{"formula": "bare Mo(110) vs. amorphous Si3N4, NH2 and NH densities 4.3 and 4.3 nm⁻²", "case": "initial uptake of bis(ethylbenzene)molybdenum after the inhibitor aniline (100 Pa; a layer with a one-molecule gap in each cell wherever it stays), precursor partial pressure 10 Pa", "xc": "transition-state theory on r²SCAN+rVV10 (no better than guessing on published processes)", "remark": "this method missed its lab check on sticking probabilities; first steps on ideal surfaces, not a film's selectivity; one patch of a glass that a learned potential made; the slab has a lower form; this approach missed its lab check on selectivity; uptake on Mo(110) may be too high; uptake on Si3N4 is rough", "log10 of the relative uptake rate on Mo(110) versus Si3N4 at 150 °C": 18.2, "log10 of the relative uptake rate on Mo(110) versus Si3N4 at 250 °C": 16.1, "log10 of the relative uptake rate on Mo(110) versus Si3N4 at 350 °C": 14.6}